Calculated properties

With HSE06 ΔSCF on r2SCAN+rVV10 geometries, we obtain for a C atom (bonded to 3 H and N; C-N 1.44 Å; one of 7 alike) of intact adsorbed Sn(NMe2)4 on pristine surface of amorphous InGaZnO4 (coverage 0.86 per nm²) (remark: its lab check passed, but had no case like this; one small patch, and a learned potential made the glass) a core-level C 1s binding energy (from the vacuum level of the adsorbate-free surface, calibrated to one measured line) of 291.57 eV.